First-principles data

[r²SCAN] hexagonal Y(OH)3: hole mass (in the ab plane) = 2.3 m_e, hole mass (along c) = 0.71 m_e
[r²SCAN] CaAuF6 (P-1): hole mass (along [01−1]) = 0.89 m_e
[r2SCAN+rVV10] Nd2Te3 (Pnma): hole mass (along c) = 0.38 m_e, hole mass (along a) = 0.56 m_e, hole mass (along b) = 1.6 m_e
[r2SCAN+rVV10] SiS2 (P2_1/c): hole mass (along b) = 1.4 m_e, hole mass (at 4° from c) = 2.0 m_e, hole mass (at 4° from the normal to the bc plane) = 4.9 m_e
[r2SCAN+rVV10] Ba4N2IBr (R-3m): hole mass (in the ab plane) = 1.7 m_e, hole mass (along c) = 3.1 m_e
[r²SCAN] CuSbOSe (Aem2): hole mass (along b) = 0.65 m_e, hole mass (along c) = 1.4 m_e, hole mass (along a) = 2.2 m_e
[r2SCAN+rVV10] Tl2AgNp3S8 (Cm): hole mass (along b) = 1.0 m_e, hole mass (normal to the ab plane) = 20 m_e, hole mass (along a) = 30 m_e
[r²SCAN] PdZr2S4 (Cm): hole mass (at 11° from c) = 0.59 m_e, hole mass (at 11° from the normal to the bc plane) = 1.2 m_e, hole mass (along b) = 1.5 m_e
[r²SCAN] NaCuMgF6 (P312): hole mass (in the ab plane) = 23 m_e
[r²SCAN] La4O4Se2S (Amm2): hole mass (along b) = 0.58 m_e, hole mass (along a) = 1.7 m_e, hole mass (along c) = 4.3 m_e
[r2SCAN+U] FrNiGaF6 (Imma): hole mass (along a) = 1.8 m_e
[r2SCAN+U] NdFeO3 (Pnma): hole mass (along a) = 1.3 m_e, hole mass (along c) = 1.4 m_e, hole mass (along b) = 2.0 m_e
[r2SCAN+rVV10] Bi(AsF6)F2 (P2_1/m): hole mass (along b) = 2.8 m_e, hole mass (at 2° from c) = 6.1 m_e
[r2SCAN+rVV10] LiBrF6 (C2/m): hole mass (at 17° from [101]) = 2.6 m_e, hole mass (at 17° from [10−1]) = 5.1 m_e, hole mass (along b) = 9.8 m_e
[r2SCAN+rVV10] RbK2InCl4 (P2/m): hole mass (along c) = 4.0 m_e, hole mass (along b) = 6.9 m_e, hole mass (normal to the bc plane) = 14 m_e
[r²SCAN] InAl2F9 (P321): hole mass (in the ab plane) = 7.4 m_e, hole mass (along c) = 4.7 m_e
[r2SCAN+rVV10] Pu2I2Cl3 (C2/m): hole mass (along b) = 8.4 m_e, hole mass (at 9° from the normal to the bc plane) = 27 m_e
[r²SCAN] HgSnTeO6 (P-31c): hole mass (in the ab plane) = 1.6 m_e, hole mass (along c) = 1.1 m_e
[r2SCAN+rVV10] BaSbTe3 (P2_12_12_1): hole mass (along c) = 0.40 m_e, hole mass (along a) = 0.63 m_e, hole mass (along b) = 1.3 m_e
[r2SCAN+rVV10] K3PrBi2Se6 (C2/m): hole mass (along a) = 0.69 m_e, hole mass (along b) = 0.71 m_e
[r2SCAN+U] MgNb4VO12 (P1): hole mass (at 6° from c) = 15 m_e
[r²SCAN] KAlH4 (I4_1/a): hole mass (in the ab plane) = 2.1 m_e, hole mass (along c) = 1.9 m_e
[r2SCAN+U] NiPdPt2O6 (Cmmm): hole mass (along c) = 0.52 m_e, hole mass (along b) = 14 m_e, hole mass (along a) = 30 m_e
[r²SCAN] CsSeF6 (R-3m): hole mass (in the ab plane) = 35 m_e
[r²SCAN] MgSnF4 (Cmc2_1): hole mass (along c) = 2.8 m_e, hole mass (along a) = 5.7 m_e, hole mass (along b) = 12 m_e
[r2SCAN+rVV10] C5H8O5 (C2): hole mass (along b) = 3.7 m_e, hole mass (at 3° from c) = 4.7 m_e
[r²SCAN] MgMoO4 (I4_1/amd): hole mass (in the ab plane) = 5.4 m_e, hole mass (along c) = 2.7 m_e
[r2SCAN+rVV10] CsBaSb (P4/nmm): hole mass (in the ab plane) = 0.93 m_e, hole mass (along c) = 2.7 m_e
[r²SCAN] Y6UO12 (R-3): hole mass (in the ab plane) = 3.5 m_e, hole mass (along c) = 9.1 m_e
[r2SCAN+rVV10] TlAg2AlSe4 (I-4): hole mass (in the ab plane) = 1.1 m_e, hole mass (along c) = 1.0 m_e
[r²SCAN] RbKTeO3 (P-3): hole mass (in the ab plane) = 9.9 m_e, hole mass (along c) = 2.0 m_e
[r2SCAN+rVV10] K3Sm2TbTe6 (C2/m): hole mass (along b) = 0.38 m_e, hole mass (along a) = 0.38 m_e, hole mass (normal to the ab plane) = 2.1 m_e